gaseous HC3N, name: cyanoacetylene
functional: G0W0@ωB97X-D3(BJ)//ωB97X-D3(BJ)
remark: not checked against measurements
binding energy of occupied level 5 (counted from the highest, with levels of like energy grouped): 22.1 eV
binding energy of occupied level 6 (counted from the highest, with levels of like energy grouped): 26.0 eV
binding energy of occupied level 7 (counted from the highest, with levels of like energy grouped): 29.3 eV

gaseous BOBr, name: bromooxoboron
functional: G0W0@ωB97X-D3(BJ)//ωB97X-D3(BJ)
remark: not checked against measurements
binding energy of occupied level 5 (counted from the highest, with levels of like energy grouped): 26.2 eV
binding energy of occupied level 6 (counted from the highest, with levels of like energy grouped): 31.0 eV